Calculated properties

At the r2SCAN meta-GGA level, Sc6RhCu5 (Cmmm) shows a mean atoms-in-molecules (AIM) basin volume for Sc of 11.3 Å³, a mean atoms-in-molecules (AIM) basin volume for Rh of 26.3 Å³ and a mean atoms-in-molecules (AIM) basin volume for Cu of 21.7 Å³.

According to r2SCAN+rVV10, Rb4GeBr6 (R-3c) has a mean atoms-in-molecules (AIM) basin volume for Rb of 28.5 Å³, a mean atoms-in-molecules (AIM) basin volume for Ge of 17.9 Å³ and a mean atoms-in-molecules (AIM) basin volume for Br of 41.3 Å³.

According to r2SCAN meta-GGA, V4AlSn (Cmmm) has a mean atoms-in-molecules (AIM) basin volume for V of 13.6 Å³, a mean atoms-in-molecules (AIM) basin volume for Al of 15.0 Å³ and a mean atoms-in-molecules (AIM) basin volume for Sn of 22.4 Å³.

At the r2SCAN meta-GGA level, YZr3Zn8 (P3m1) shows a mean atoms-in-molecules (AIM) basin volume for Y of 15.8 Å³, a mean atoms-in-molecules (AIM) basin volume for Zr of 17.6 Å³ and a mean atoms-in-molecules (AIM) basin volume for Zn of 17.2 Å³.

According to r2SCAN meta-GGA, La2NiN (Cmcm) has a mean atoms-in-molecules (AIM) basin volume for La of 22.5 Å³, a mean atoms-in-molecules (AIM) basin volume for Ni of 19.9 Å³ and a mean atoms-in-molecules (AIM) basin volume for N of 17.0 Å³.

At the r2SCAN+rVV10 level, Cs2Au2Se3 (C2/c) shows a mean atoms-in-molecules (AIM) basin volume for Cs of 37.9 Å³, a mean atoms-in-molecules (AIM) basin volume for Au of 29.1 Å³ and a mean atoms-in-molecules (AIM) basin volume for Se of 32.4 Å³.

According to r2SCAN meta-GGA, LaCoSb3 (Pbcm) has a mean atoms-in-molecules (AIM) basin volume for La of 22.9 Å³, a mean atoms-in-molecules (AIM) basin volume for Co of 13.6 Å³ and a mean atoms-in-molecules (AIM) basin volume for Sb of 29.0 Å³.

According to r2SCAN meta-GGA, CuMgScSe3 (P2_1/m) has a mean atoms-in-molecules (AIM) basin volume for Cu of 13.0 Å³, a mean atoms-in-molecules (AIM) basin volume for Mg of 6.6 Å³, a mean atoms-in-molecules (AIM) basin volume for Sc of 10.7 Å³ and a mean atoms-in-molecules (AIM) basin volume for Se of 30.7 Å³.

At the r2SCAN meta-GGA level, Sc2Cu2Ga (Immm) shows a mean atoms-in-molecules (AIM) basin volume for Sc of 12.2 Å³, a mean atoms-in-molecules (AIM) basin volume for Cu of 19.2 Å³ and a mean atoms-in-molecules (AIM) basin volume for Ga of 21.4 Å³.

At the r2SCAN+U level, K3PuCl6 (R-3) shows a mean atoms-in-molecules (AIM) basin volume for K of 22.0 Å³, a mean atoms-in-molecules (AIM) basin volume for Pu of 20.6 Å³ and a mean atoms-in-molecules (AIM) basin volume for Cl of 37.2 Å³.

According to r2SCAN+rVV10, ordered Cs3AuI1.5Br0.5 (C2/m) has a mean atoms-in-molecules (AIM) basin volume for Cs of 41.4 Å³, a mean atoms-in-molecules (AIM) basin volume for Au of 52.4 Å³, a mean atoms-in-molecules (AIM) basin volume for I of 63.0 Å³ and a mean atoms-in-molecules (AIM) basin volume for Br of 49.1 Å³.

According to r2SCAN meta-GGA, Ca3Pd3Al8 (C2/m) has a mean atoms-in-molecules (AIM) basin volume for Ca of 13.5 Å³, a mean atoms-in-molecules (AIM) basin volume for Pd of 31.6 Å³ and a mean atoms-in-molecules (AIM) basin volume for Al of 16.0 Å³.